Computed values

- Os [P6₃/mmc], freestanding 3.02-nm-thick (0001)-oriented thin film, thickness 14 ML, temperature 300 K, current direction [11̄00]: PBEsol + non-self-consistent spin-orbit coupling on rescaled r²SCAN geometries (remark: not checked against measurements) ballistic-limit G/W (chemical potential shift Δμ = -0.2 eV) 45.6 G₀/nm, ballistic-limit G/W (chemical potential shift Δμ = -0.1 eV) 45.5 G₀/nm, ballistic-limit G/W (chemical potential shift Δμ = +0.1 eV) 46.0 G₀/nm, ballistic-limit G/W (chemical potential shift Δμ = +0.2 eV) 46.3 G₀/nm
- Pt7Cu [Fm-3m], r2SCAN structure: HSE06 v_F (Fermi-surface average) 6.71 ×10⁵ m/s
- TiO₂ with a rutile-type crystal structure, (101) film strained 25% of the way to the lattice of WO2, space group P1, the ideal rutile cell's axes: PBEsol (remark: the same calculation in PBEsol on the r2SCAN+rVV10 structure missed its lab check; its symmetry isn't settled) optical dielectric constant ε_opt (E ∥ a) 6.97, ion-clamped dielectric constant along b 7.07, high-frequency relative permittivity parallel to the c axis 8.70
- aqueous half-reaction [MoO3F(OH)(H2O)]²⁻ + H⁺ + e⁻ ⇌ [MoOF(OH)4]²⁻: PBE0-D3(BJ)/SMD//B3LYP-D4 with 12 explicit outer waters (remark: the method's mean absolute error on like measurements is 0.19 V) standard electrode potential vs SHE 0.03 V